Calculated properties

compound; symmetry; system; lab value; method; remark; E_surf [J m-2]
Gd₇HfV₇SiO₃₂; I222, no. 23; (1 0 0) surface; -; DFT (r2SCAN); -; 0.92
Si₃O₆S; P2₁, no. 4; (1 0 1) surface; -; DFT (r2SCAN); may be polar; 1.30
MgPdSe; F-43m, no. 216; (3 3 1) surface; -; DFT (r2SCAN); perhaps lowered by a distortion; 0.46
BaZr2N3; P-3m1; (01-13) surface; -; DFT (r2SCAN); -; 1.01
Ag₄Ga₃AlTe₈; P-4, no. 81; (1 0 1) surface; -; r2SCAN+rVV10; -; 0.42
Ti₂Al₃; C2/m, no. 12; (2 0 1) surface; -; DFT-PBEsol; -; 1.66
MgO (magnesia); P6₃/mmc, no. 194; (20-21) surface; MgO (Fm-3m): mean surface energy 1 J/m² (298 K, in vacuum or inert gas); DFT (r2SCAN); may be polar; 1.99
LiTe; Pmmn, no. 59; (0 1 3) surface; -; r2SCAN+D4; -; 0.11
tetragonal garnet calcium metagermanate; -; (1 0 1) surface; -; DFT (r2SCAN); may be polar; 1.45
ZrReN₃; Cmcm, no. 63; (1 3 1) surface; -; DFT (r2SCAN); -; 1.42
Mn₂Fe₇Si₃; P2₁/m, no. 11; (2 0 -1) surface; -; DFT (r2SCAN); -; 1.96
TiWRe₂; Fm-3m, no. 225; (1 1 0) surface; -; DFT-PBEsol; -; 3.48
Fe₃CrN₄; P-4m2, no. 115; (2 0 3) surface; -; DFT (r2SCAN); -; 1.53
Ga₂₃Sn₆IrO₄₈; P1, no. 1; (1 0 -2) surface; -; DFT (r2SCAN); -; 0.86
Nd2Re3B6; C2/c; (11-3) surface; -; DFT (r2SCAN); -; 2.06
UCo15Ga16; Fm-3m; (110) surface; -; DFT (r2SCAN); -; 1.29
Li₇BiS₂; C2/m, no. 12; (1 0 0) surface; -; r2SCAN+rVV10; -; 0.49
Li₂O (lithia); Pnma, no. 62; (0 0 1) surface; -; DFT (r2SCAN); -; 0.71
Ca₂Ta(PO₄)₃; Fddd, no. 70; (0 1 0) surface; -; DFT (r2SCAN); -; 0.75
Hf₁₅WO₃₂; P1, no. 1; (0 1 -1) surface; -; DFT (r2SCAN); -; 1.67
Ca₉Sc₂O₁₂; Cmcm, no. 63; (1 1 1) surface; -; DFT (r2SCAN); may be polar; 1.31
Co₂Pt₂N; I4/mmm, no. 139; (1 1 2) surface; -; DFT (r2SCAN); -; 1.65
columbite nickel niobate; -; (1 1 1) surface; -; r2SCAN+U; -; 1.17
HfTiMo; P3m1, no. 156; (01-11) surface; -; DFT (r2SCAN); -; 2.05
PbZn₈Be₈Ge₁₅N₃₂; P-4, no. 81; (1 1 2) surface; -; DFT (r2SCAN); may be polar; 2.54
Tl₂Cd₁₃Te₁₆; P-4m2, no. 115; (0 0 1) surface; -; r2SCAN+rVV10; may be polar; 0.43
Zr4SnB2N2; R3m; (10-17) surface; -; DFT (r2SCAN); -; 1.79
NdGaCl₄; I4₁/amd, no. 141; (1 0 1) surface; -; r2SCAN+rVV10; -; 0.22
Co₄Si; P-1, no. 2; (0 1 -1) surface; -; DFT (r2SCAN); -; 2.23
Mg₆Cu₁₆Si₇; Fm-3m, no. 225; (1 1 0) surface; -; DFT-PBEsol; -; 1.30
Ca₁₁Al₁₄O₃₂; C2, no. 5; (0 1 0) surface; -; DFT (r2SCAN); may be polar; 1.39
In₄GaAs₅; R3m, no. 160; (11-23) surface; -; DFT (r2SCAN); -; 0.70